Calculated properties

- rock-salt titanium carbide: MS-PBEl density of states within about 0.4 eV of the Fermi level 0.135 states/eV per atom
- Co2ZrSi2 in I4/mmm, Au substituting for Si, 1 in 10: HSE12s density of states within about 0.4 eV of the Fermi level 0.313 states/eV per atom
- orthorhombic Ir5 V3 in #38: LDA density of states within about 0.4 eV of the Fermi level 0.861 states/eV per atom
- orthorhombic Pt1 Sc1 Zn1 in #63, neutral platinum self-interstitial, 36-site supercell: HISS density of states within about 0.4 eV of the Fermi level 0.347 states/eV per atom